formula  space group  method  frequency of the lowest Γ-point optical mode (negative values denote imaginary frequencies) [cm^-1]
FrRb3Br4  #65  HSE06  28.53